With r²SCAN+rVV10, we obtain for Cm AlGa3N4(010) [wurtzite (11-20)] on R-3m B6O(01-12) a work of separation of 3.63 J/m2, a shortest distance across the interface of 1.52 angstrom and an interfacial dipole energy of -0.74 eV. With r²SCAN+rVV10 with HSE06 band edges, we obtain for a SrTiO₃(100)/OsAs₂(101) stack a valence band step from OsAs₂ to SrTiO₃ of -2.58 eV and a conduction band step from OsAs₂ to SrTiO₃ of -0.50 eV. Calculations on Im-3m Ra(110) on P42/mnm GeO2(100) with r²SCAN+rVV10 yield a shortest distance across the interface of 2.57 angstrom and an interfacial dipole energy of -3.69 eV. Calculations on Ga₂AsP(001) contacted by Mo₂B with r²SCAN with HSE06 band edges (remark: this method failed its lab check) yield an Ec − EF at the interface of 0.74 eV and an EF − Ev at the interface of 1.07 eV. With DFT-r2SCAN, we obtain for hydrogen interstitial at the interface between TiN(001) and InP(001) (1.43×10¹⁴ atoms/cm²) (remark: the contact is strongly strained; an idealized interface; this method failed its lab check on Si and Ge) an interstitial energy in the InP interior with respect to the main interface site of 1.95 eV, a ΔE (main interface site → interfacial interstitial site) of 0.00 eV and an interstitial energy in the TiN interior with respect to the main interface site of 2.72 eV. With r²SCAN+rVV10, we obtain for Fm-3m NdTe(100) on F-43m CdSe(110) (remark: this method failed a lab check: work of separation) a work of separation of 0.73 J/m2. With DFT-r2SCAN, we obtain for a-Nd₀.₇P₀.₃O₁.₈/GaN (remark: a learned potential made the glass) a mass density of the insulator of 5.494 g/cc and an ε∞ of the gate dielectric of 3.386. Calculations on PtPb4 on Cd2SeTe(001) with DFT-r2SCAN yield a specific interface energy γi of 0.33 J/m2. Calculations on MoSi2 on Si(001), with segregated Ir with DFT-r2SCAN yield a specific interface energy γi of 1.29 J/m2. With r²SCAN with hybrid band edges, we obtain for amorphous Nb0.8Ti0.2O2.4 on 4H-SiC (remark: a learned potential made the glass) a valence band step from Nb₀.₈Ti₀.₂O₂.₄ to 4H-SiC of 2.204 eV. With DFT-r2SCAN, we obtain for 6H-SiC(0001̄) contacted by Pd₃B a specific interface energy γi of 1.16 J/m2. With r²SCAN+rVV10, we obtain for a B₁₃C₂(011̄5)/Ni₃Se₂(101̄1) stack a work of separation of 1.83 J/m2, a shortest distance across the interface of 1.98 angstrom and a contact potential across the interface of 0.76 eV. Calculations on BaF₂(111) contacted by ZrSi₂(010) with r²SCAN+rVV10 with HSE06 band edges (remark: this method failed a lab check: a barrier's change between two metals on one substrate) yield an Ec − EF at the interface of 1.90 eV and an EF − Ev at the interface of 6.93 eV. With r²SCAN+rVV10 with HSE06 band edges, we obtain for Fd-3m Ca2Ta2O7(110) on C2/m SrBi2O4(100) a valence band step from SrBi₂O₄ to Ca₂Ta₂O₇ of 0.75 eV and a conduction band step from SrBi₂O₄ to Ca₂Ta₂O₇ of 0.93 eV. With r²SCAN+rVV10, we obtain for a CuInS₂(110)/CuGaSe₂(110) stack (remark: this method missed its lab check) a conduction band step from CuGaSe₂ to CuInS₂ of -0.39 eV. Calculations on a largely disordered HfTl gate electrode on a-HfO₂, with 2 O/nm² at the interface with DFT-r2SCAN (remark: a learned potential made the glass; this method failed its lab check) yield an effective work function of the metal on the dielectric of 3.544 eV. With r²SCAN+rVV10, we obtain for a TiTc(110)/InBr(010) stack (remark: this method failed a lab check: work of separation) a work of separation of 1.33 J/m2. With dielectric-dependent PBE0, we obtain for a-Sn₀.₆Hf₀.₄O₁.₄₅N₀.₃₆/GaN (remark: a learned potential made the glass) a computed forbidden gap width of the dielectric of 2.698 eV. Calculations on Mo on 4H-SiC(000-1) with DFT-r2SCAN yield a specific interface energy γi of 1.80 J/m2. Calculations on a CaPtO₃(001)/SiC₂N₄(100) stack with r²SCAN+rVV10 yield a shortest distance across the interface of 1.58 angstrom. Calculations on a CdSnAs₂(110)/CdZnTe₂(112) [zincblende (110)] stack, fit 2 with r²SCAN+rVV10 with dielectric-dependent hybrid r²SCAN band edges (remark: not checked against measurements) yield a valence band step from CdZnTe₂ to CdSnAs₂ of 0.26 eV and a conduction band step from CdZnTe₂ to CdSnAs₂ of -1.36 eV. With DFT-r2SCAN, we obtain for Ni2Si on Si(001), with segregated Zn a specific interface energy γi of 1.24 J/m2. Calculations on a TaC(100)/AuBr(001) stack with r²SCAN+rVV10 (remark: this method failed a lab check: work of separation) yield a work of separation of 0.39 J/m2. With r²SCAN with HSE06 band edges, we obtain for ZrMo2 on InGaP2(001) (remark: this method failed its lab check) an Ec − EF at the interface of 0.60 eV and an EF − Ev at the interface of 1.13 eV.